{"formula": "Tm-substituted m-phase HfO2 (P21/c) with a Tm cation fraction of 12.5% and a compensating O-vacancy fraction of 3.12%", "case": "σ = 0, single SQS configuration, Hf28Tm4O62", "xc": "HSE", "tr(ε^S)/3 (static, relative)": 16.7, "smallest principal component of the clamped static dielectric tensor": 14.6, "intermediate principal clamped static permittivity ε^S": 16.9, "largest principal static dielectric constant at fixed strain": 18.4}
{"formula": "cubic silicon", "sg": "Fd-3m", "case": "(111) cleavage through a layer of substitutional Be on Si sites, 1.95 Be atoms/nm² (1 per 4 primitive in-plane cells), charge-neutral supercell, cleavage plane between atomic layers 2.36 Å apart, Be in the crystal prior to cleavage", "xc": "r²SCAN", "remark": "on a k-mesh that may miss the band edges", "computed energy gap Eg with any defect-induced states included [eV]": 0.00}
{"formula": "formation of the ion–neutral complex InO⁺ from In(O)H by electron impact in the gas phase (other products: H + 2e⁻)", "xc": "PBE0-D3(BJ)//ωB97X-D3(BJ)", "remark": "not checked against measurements", "reaction threshold energy from thermochemistry at 0 K [eV]": 11.20}
{"formula": "amorphous Ga-Zn mixed oxide with a molar Ga-to-Zn ratio of 1:1", "case": "O atom (bonded to 1 Ga and 2 Zn; 3.54 Å from the defect) at an O vacancy (charge +2; the missing O was bonded to 1 Ga and 3 Zn; nearest metals Ga at 2.1 Å, Zn at 2.2 Å, Zn at 2.2 Å, Zn at 2.2 Å and Ga at 3.0 Å)", "xc": "r²SCAN", "remark": "not checked against measurements; a learned potential made the glass; includes a lasting rearrangement of the glass; without the cell's charged background, about 0.2 eV higher per unit of positive charge; with the core hole its sign may differ", "initial-state O 1s core-level shift (CLS) from the mean O binding energy in the defect-free film [eV]": -0.83, "initial-state O 1s core-level binding energy shift relative to the same atom in the defect-free structure [eV]": -0.56}
{"formula": "non-crystalline In–Ga–Zn oxide with [In]:[Ga]:[Zn] = 3:1:2", "case": "O atom (bonded to 2 In and 2 Zn; 3.04 Å from the defect) at interstitial H (charge -1; as H on metal; nearest metals In at 1.8 Å, Zn at 1.8 Å, In at 2.8 Å, Zn at 2.8 Å and Zn at 3.0 Å)", "xc": "r²SCAN", "remark": "such values missed their lab check; a learned potential made the glass; usually not the lowest form at this charge; includes a lasting rearrangement of the glass", "electric quadrupole coupling constant C_Q of the O-17 nucleus [MHz]": -2.39, "EFG asymmetry parameter η": 0.61}
{"formula": "hexagonal aluminum nitride", "sg": "P63mc", "case": "brittle cleavage parallel to the (01-12) crystallographic plane, wurtzite structure, a corrugated cut whose sides interlock by 0.61 Å, with N outermost on both sides", "xc": "r²SCAN", "remark": "may depend on the slab's thickness; this cut was chosen for its relaxed work, and a flat one may break fewer bonds", "largest local moment μ_max in the unrelaxed, widely separated halves [μ_B]": 0.83}
{"formula": "Sn in place of one Pd atom 2.3 Å below the Pd(111) surface", "xc": "rev-vdW-DF2", "remark": "this method missed its lab check on pure metals", "substitutional defect formation energy with chemical potentials from solid α-Sn and solid Pd [eV]": -2.36, "impurity segregation energy, E(this site) − E(same site type 4.5 Å deep) [eV]": -0.15}
{"formula": "monoclinic Al7BN8", "sg": "Cm", "case": "Mg atom occupying an Al lattice site (MgAl), ordered-alloy cell, site 4b, N coordination number 4, mean interatomic distance to these N atoms 1.90 Å", "xc": "r²SCAN", "nearest-neighbor Mg-N distance (charge state +2) [Å]": 1.91, "off-centre displacement of the Mg atom at charge +2 [Å]": 0.28}
{"formula": "cubic nickel monoaluminide", "sg": "Pm-3m", "case": "self-supporting film (orientation (110), thickness 4.05 nm), 20-atomic-layer-thick film", "xc": "r²SCAN", "relaxed interlayer spacing d_1,2 (layers numbered from the top) [Å]": 2.017, "relaxed interlayer spacing d_2,3 (layers numbered from the top) [Å]": 2.015, "relaxed interlayer spacing d_3,4 (layers numbered from the top) [Å]": 2.028}
{"formula": "4H-silicon carbide", "case": "Ga atom occupying a Si lattice site (GaSi), 4H polytype, charge 0, spin 1/2, on the hexagonal site of Si, about C1 symmetry, nucleus: C with 4 Si at 1.89 to 1.91 Å, 2.98 Å from the atom with the most spin", "xc": "HSE", "isotropic ¹³C hyperfine coupling constant [MHz]": 7.67, "b(¹³C) (where A∥ = a + 2b) [MHz]": 9.32, "∫(ρ↑ − ρ↓) dV over the atom's Voronoi cell [electrons]": 0.083, "s-orbital spin population in the atom's PAW sphere [electrons]": 0.003, "Np↑ − Np↓ in the atom's PAW sphere [electrons]": 0.052}
{"formula": "tetragonal zirconium trialuminide", "sg": "I4/mmm", "case": "Zr on the Al site (ZrAl), Al 4e site, D0_23 structure", "xc": "PBEsol + dilute-defect thermodynamics", "remark": "not checked against measurements", "low-temperature effective formation energy at exact stoichiometry [eV]": 1.58}
{"formula": "non-crystalline In–Ga–Zn oxide with [In]:[Ga]:[Zn] = 1:1:2", "case": "O atom (neighbours Zn at 1.98 Å (which has 4 O), Zn at 2.01 Å (4 O), Zn at 2.12 Å (4 O), In at 2.25 Å (5 O); 2.31 Å from the defect) at interstitial H (charge 0; as H on metal; nearest metals Zn at 1.8 Å, Zn at 2.4 Å, Zn at 2.4 Å, Zn at 2.7 Å and Zn at 3.1 Å)", "xc": "LAK on r2SCAN geometries", "remark": "a learned potential made the glass; this form is never the stable one in HSE06", "¹⁷O isotropic hyperfine coupling constant [MHz]": -53.0, "¹⁷O hyperfine tensor eigenvalue closest to zero [MHz]": -29.0, "¹⁷O hyperfine coupling Ayy (intermediate-magnitude principal value) [MHz]": -29.0, "largest-magnitude principal value of the ¹⁷O hyperfine tensor [MHz]": -102}